Simulation summary

## aqueous [PbF2(H2O)], distorted trigonal pyramidal, singlet
ωB97M-V/SMD//B3LYP-D4 with no outer waters results
Wiberg bond order from Pb to F: 0.44
Wiberg bond order from Pb to water: 0.23